{"formula": "HfO2", "sg": "P42/nmc", "case": "Ag on Hf's site", "xc": "DD-RSH-CAM", "distance from the Ag atom to its nearest neighbour, O (charge -4) [Å]": 2.39, "displacement of the Ag atom from the lattice site (charge -4) [Å]": 0.01}